{"compound": "titanium oxide Ti3O2", "space_group": "R-3c", "method": "DFT (r2SCAN)", "E_form [eV per atom]": -2.26}
{"compound": "La4ZnTe3", "space_group": "Cmmm", "method": "DFT (r2SCAN)", "width of the photon-energy interval showing hyperbolic behaviour [eV]": 0.00, "C* (CIE L*C*h)": 16, "CIELAB lightness": 54, "colour coordinate a*": 16, "b*": -2, "minimum ħω_p over polarizations [eV]": 1.75}
{"compound": "ordered Sn0.75Si0.25O2", "space_group": "Immm", "method": "r²SCAN, quasi-harmonic to first order", "mean linear thermal expansion coefficient at 300 K from r2SCAN [ppm/K]": 5.4, "average linear thermal expansion coefficient from 300 to 1000 K calculated with r2SCAN [ppm/K]": 6.9, "r2SCAN Grüneisen parameter γ at 300 K": 1.26, "thermal pressure coefficient αK_T at 300 K calculated with r²SCAN [MPa/K]": 3.36, "r2SCAN lattice thermal expansion coefficient (1/a)(da/dT) at 300 K [ppm/K]": 1.8, "linear thermal expansion coefficient along the b axis at 300 K (r2SCAN) [ppm/K]": 8.7}
{"compound": "Li2Ni7Ga3 intermetallic", "space_group": "Fmmm", "method": "DFT (r2SCAN)", "theoretical density [g/cm3]": 7.89, "ΔE vs. competing phases [meV atom⁻¹]": 6, "energy of cohesion [eV per atom]": 3.98, "total density of states (TDOS) at E_F [per eV per atom]": 0.40}
{"compound": "strontium scandium telluride SrSc2Te4", "space_group": "Pnma", "method": "DFT (r2SCAN)", "E_form [eV per atom]": -1.61}
{"compound": "hafnium tantalum carbide Hf5TaC6", "space_group": "C2/m", "method": "DFT (PBEsol)", "resistivity ρ at 300 K [uOhm cm]": 13.4}
{"compound": "La7Pd3 intermetallic", "space_group": "P6_3mc", "method": "DFT (r2SCAN)", "total magnetic moment per atom [μB/atom]": 0.00}
{"compound": "L21 Co2ZnGe", "method": "r²SCAN+DMFT at 600 K with a fixed double counting, paramagnetic, with an assumed rate for phonons", "remark": "with mostly assumed scattering", "DMFT resistivity at 600 K [uOhm cm]": 43.1, "paramagnetic DMFT Seebeck coefficient at 600 K [uV/K]": 15}
{"compound": "wolframite-type MgWO4", "space_group": "P2/c", "method": "TASK", "calculated min. direct gap minus E_g (TASK mGGA) [eV]": 0.07}
{"compound": "potassium copper uranium sulfide K2Cu3US5", "space_group": "Cmcm", "method": "r²SCAN+rVV10", "remark": "the magnetic order is undecided", "site magnetic moment (max.) [Bohr magnetons]": 1.51, "magnetization [T]": 0.00, "abs(P(E_F)) [%]": 0.00, "energy gain of the FM state over the most stable alternative spin configuration [meV per magnetic atom]": -3}
{"compound": "silver aluminum sulfide AgAlS2", "space_group": "P3m1", "method": "DFT (r2SCAN)", "total magnetic moment per atom [μB/atom]": 0.00}
{"compound": "calcium uranium oxide Ca2UO5", "space_group": "P2_1/c", "system": "(011) facet", "method": "DFT (r2SCAN)", "surface formation energy [J/m2]": 0.87}
{"compound": "thulium tantalum silicide TmTaSi", "space_group": "P4/nmm", "method": "DFT (r2SCAN)", "intermediate principal plasma energy normalized to the largest": 1, "solar-weighted absorptance of a planar surface [%]": 50, "luminous transmittance in daylight (200 nm film) [%]": 0.00, "negative of the ratio of the real to the imaginary part of the permittivity at 555 nm": 0.00, "reflectance (555 nm) [%]": 47, "ΔR between polarizations at 555 nm [points]": 3}
{"compound": "Li1 O4 Si1 V1", "space_group": "Pnma", "method": "r²SCAN+U", "theoretical density [g/cm3]": 3.59, "ΔE vs. competing phases [meV atom⁻¹]": 15}
{"compound": "LaAsTe", "space_group": "Pnma", "method": "r²SCAN+D4", "incompressibility [GPa]": 62}
{"compound": "Cl3 I1 Nb1(013)", "space_group": "Immm", "method": "r²SCAN+rVV10", "surface formation energy [J/m2]": 0.13}
{"compound": "NiZr2N2", "space_group": "I4/mmm", "method": "DFT (PBEsol)", "total magnetic moment per atom [μB/atom]": 0.00}
{"compound": "scandium selenide Sc2Se3", "space_group": "Fddd", "method": "DFT (r2SCAN)", "incompressibility [GPa]": 52}
{"compound": "low-temperature La2WO6", "method": "DFT (r2SCAN)", "maximum thickness-extensional electromechanical coupling k_t² [%]": 0.1, "piezoelectric charge coefficient d_33 along the direction of its maximum [pC/N]": 2.2, "maximum longitudinal piezoelectric stress coefficient [C/m2]": 0.21, "largest thin-film transverse piezoelectric coefficient e31,f [C/m2]": 0.60, "maximum longitudinal piezoelectric voltage coefficient [mV m/N]": 7.0, "largest ratio of the squared effective piezoelectric coefficient e31,f to the absolute permittivity [GPa]": 1.1}
{"compound": "vanadium telluride VTe4", "space_group": "P4/mcc", "method": "r²SCAN+rVV10", "total magnetic moment per atom [μB/atom]": 0.00}
{"compound": "Zr2As3Se", "space_group": "P4mm", "method": "DFT (r2SCAN)", "average volume per atom [Å3/atom]": 19.5}
{"compound": "rhodium telluride RhTe", "space_group": "P6_3/mmc", "method": "r²SCAN+rVV10", "E_form [eV per atom]": -0.35}
{"compound": "Na2ZnIn3 intermetallic", "space_group": "Cm", "method": "r²SCAN, from the optical spectrum", "Drude plasma frequency [eV]": 4.45}
{"compound": "cubic ZrO2", "space_group": "Fm-3m", "method": "an optimally tuned hybrid (PBE-based, with a spin-orbit correction)", "calculated direct–fundamental bandgap difference (optimally tuned hybrid functional) [eV]": 0.40}